Calculated properties

We ran r2SCAN+D3(BJ) on Rb3SeF (#221) and found that its ΔHf is -1.94 eV/atom.
When CrTiSi3C5 (#156) (biaxial ε∥ = -1%, (0001) plane) is calculated with r2SCANh, the magnetization M is 0.20 μ_B/atom.
We ran HSE06 hybrid DFT on La2Rh (R-3m) (-2.4% biaxial strain in the (0001) plane) and found that its min. optical phonon freq. at Γ (imag. as negative) is 65.42 cm^-1.
We ran DFT (PBEsol) on BaGeO3 (P212121) and found that its maximum zone-centre phonon frequency ω_max of the modelled cell is 776.9 cm^-1.
When AuAg3 (I4/mmm) is calculated with HSE06 hybrid DFT, the min. optical phonon freq. at Γ (imag. as negative) is 88.46 cm^-1.
We ran PET-OMat-S (machine-learned potential) on CoCuAl2 (#123) and found that its volume is 12.4 Å^3/atom.
We ran PET-OMAD-S (machine-learned potential) on HfZrN2 (#51) and found that its bulk modulus K is 236 GPa.
We ran r2SCAN+SOC on Nb2VIr (Ama2) and found that its electronic DOS in a window of about ±0.4 eV centered on the Fermi energy is 0.757 states/eV per atom and its mixing enthalpy with respect to Pm-3n Nb3Ir and Pm-3n V3Ir is 50.43 meV per atom.
We ran DFT (PBEsol) on Cr3Si-type Ti3Pt ((111) plane strained biaxially by +2%, remaining dimensions unchanged) and found that its min. optical phonon freq. at Γ (imag. as negative) is 109.6 cm^-1.
When AlCoRuNi (#47) is calculated with DFT-LDA, the calculated band gap is 0.00 eV.
We ran BEEF-vdW on Mg2Hg4Se5S (Cm) (-0.75% biaxial strain in the (100) plane) and found that its strain energy per atom is 0.610 meV per atom and its average of the two in-plane principal stresses (tension taken as positive) is -0.433 GPa.
When SrLa2S2F4 (I4/mmm) (-0.5% biaxial strain in the (001) plane) is calculated with PET-MAD-S 1.6 (machine-learned potential), the volume is 18.0 Å^3/atom.